Calculated properties

## tetragonal HgLi2O4Si [I-42m]
r²SCAN results
bulk modulus B: 89 GPa

## rhombohedral NTm2 [R-3m]
r²SCAN results
bulk modulus B: 90 GPa

## tetragonal Ga10La2Ni [I4/mmm]
r2SCAN+rVV10 results
bulk modulus B: 85 GPa

## CaCuN [P42/mmc]
r²SCAN results
bulk modulus B: 103 GPa

## tetragonal LiSe5Sn4 [I4/m]
r2SCAN+rVV10 results
bulk modulus B: 53 GPa

## Sr2Zn3O5 [Immm]
r²SCAN results
bulk modulus B: 124 GPa

## Sc3TaN4 [P63/mmc]
r²SCAN results
bulk modulus B: 252 GPa

## orthorhombic O6PbSnTi2 [Amm2]
r²SCAN results
bulk modulus B: 75 GPa